DFT results

Formula, measured, Functional, Longitudinal wave velocity v_l [km/s], Shear sound velocity [km/s], θ_D [K]
full-Heusler Ni2HfSn, Debye temperature 280 K (Heusler), optB86b-vdW, 4.52, 2.11, 281